crystal, space group, system, theory, remark, isotropic hyperfine parameter a for ²⁷Al [MHz], axial part b of the aluminum-27 hyperfine interaction (A∥ = A_iso + 2b) [MHz]
theta-alumina, C2/m, "substitutional Hf impurity at the Al site complexed with a substitutional F impurity at the O site, charge -1, spin 1/2, on the O site with 3 Al at a mean 1.83 Å and the Al site with 6 O at a mean 1.93 Å, about C1 symmetry, nucleus: Al with 3 O at 1.80 to 1.89 Å, 2.8 Å from the atom with the most spin", PBEsol on HSE06 geometries, the isotropic part lacks core polarization, 55.2, 10.7